Calculated properties

CoPt₂Pd₂ (I4/mmm, tetragonal) | EAM (force field) | bulk modulus K: 240 GPa
(100)-oriented AgSn surface (I4/m, tetragonal), 10.6 Å film | PBEsol | surface energy σ: 0.69 J/m2
Zr₄C₃Si (P6₃/mmc, hexagonal), neutral Si vacancy (V(Si)), 64-atom cell | LDA (remark: doubtful) | density of states N(E) averaged over approximately EF ± 0.4 eV: 0.257 states/eV per atom
CaZnAsCl (R-3m) | rVV10 | calculated lowest direct bandgap: 0.669 eV
NbIr3 (P63/mmc), (10-10) surface, 9.6 Å film | PET-OMat-S (machine-learned potential) | surface energy σ: 2.71 J/m2
(010)-oriented Cu₂HgGeS₃Te surface (Cm, monoclinic), 11.9 Å film | BEEF-vdW | calculated electronic band gap: 0.73 eV
(0001)-oriented Co surface (P6/mmm, hexagonal), 3.2 Å film | HISS | calculated electronic band gap: 0.00 eV [experimental value: bulk Co (P63/mmc): band gap = 0 eV (a metal, no gap)]
TaSn₂S₄Se₂ (P3̄m1, trigonal), Pb atom occupying a Sn lattice site (Pb(Sn)), 1 in 8 | LDA (remark: doubtful: it includes the strain energy of another functional's geometry) | energy of substitution: 1.28 eV